Calculated properties

## Ga$_{3}$SbTe$_{2}$ in P$\bar{3}$m1
DFT (PBEsol) results
K$_{0}$: 60 GPa

## CoAg3Zn4 in P4/mmm
SevenNet-l3i5 (machine-learned potential) results
K$_{0}$: 103 GPa

## CaRhCu4 in F-43m
DFT (PBEsol) results
K$_{0}$: 128 GPa

## Li$_{2}$BaSrSb$_{2}$ in P$\bar{3}$m1
DFT (PBEsol) results
K$_{0}$: 34 GPa

## cadmium tin arsenide in P$\bar{4}$m2
r2SCAN meta-GGA results
K$_{0}$: 56 GPa

## Zr2NbVN4 in P3m1
MACE-MPA-0 (machine-learned potential) results
K$_{0}$: 253 GPa

## Fe2CoPt3 in P2/m
EAM (force field) results
K$_{0}$: 220 GPa

## BaPtAl$_{3}$ in I4mm
DFT (PBEsol) results
K$_{0}$: 75 GPa

## Nb$_{10}$CoIr in C2/m
MACE-MPA-0 (machine-learned potential) results
K$_{0}$: 212 GPa

## zinc-blende germanium carbide in F$\bar{4}$3m
DFT (PBEsol) results
K$_{0}$: 186 GPa

## CaAuAg in Imma
MACE-MPA-0 (machine-learned potential) results
K$_{0}$: 55 GPa

## Ti$_{2}$NbCuAl$_{4}$ in Pmmm
DFT (PBEsol) results
K$_{0}$: 129 GPa